Computed values

In the lab, unstrained TiAl (phase not stated) shows a resistivity of 48.5 μΩ cm (fused sample).
Q: What does PBEsol give for gamma-TiAl (space group P4/mmm, no. 123) (+3% biaxial strain in the (001) plane, other dimensions held)?
A: The ρ(300 K) is 22.5 μΩ-cm.

Task: estimate the PBEsol result for InB₃N₄ (space group P-43m, no. 215) (-0.75% biaxial strain in the (001) plane).
Answer: V/N 7.9 A^3/atom